Computed values

Formula	Symmetry	System	Method	Result
GaAs	F-43m	periodically ordered alloy containing 1 C_As per 8 As lattice sites, Ga₈As₇C (F-43m), uncharged cell, stretched in the [111] direction with all other strains free to relax	RPBE	true stress σ at a tensile strain of 13.8% 8.47 GPa; true stress σ at a tensile strain of 15% 7.78 GPa
AlN	P6₃mc	periodically ordered alloy containing 1 Sc_Al per 6 Al lattice sites, hexagonal wurtzite, P31m-symmetric Al₅ScN₆ cell with no net charge, stretched along [0001], free of lateral and shear stress	RPBE	true stress σ at a tensile strain of 15% 30.5 GPa; true stress σ at a tensile strain of 16.2% 30.4 GPa; true stress σ at a tensile strain of 17.5% 26.1 GPa
Si	Fd-3m	periodically ordered alloy containing 1 Ge_Si per 2 Si lattice sites, SiGe (F-43m), uncharged cell, stretched in the [111] direction with all other strains free to relax	DFT (PBEsol)	true stress σ at a tensile strain of 1% 1.63 GPa; true stress σ at a tensile strain of 2.5% 3.96 GPa; true stress σ at a tensile strain of 5% 7.57 GPa; true stress σ at a tensile strain of 7.5% 10.7 GPa; true stress σ at a tensile strain of 10% 13.2 GPa; true stress σ at a tensile strain of 12.5% 15.2 GPa